Simulation summary

Crystal, Symmetry, Functional, Result
Ti3MnCu2Al3, "P-62m, no. 189", r2SCAN, "intraband plasma frequency 2.95 eV; v_F,rms 2.73 ×10⁵ m/s; ρ_0λ product 17.2 ×10⁻¹⁶ Ω m²; lowest free-carrier plasma energy 2.50 eV; maximum Drude plasma frequency 3.70 eV; resistivity × MFP along the best axis 12.2 ×10⁻¹⁶ Ω m²"
Mo6Fe7, "R-3m, no. 166", r2SCAN, average QTAIM atomic volume of Mo 15.2 Å3; average QTAIM atomic volume of Fe 11.6 Å3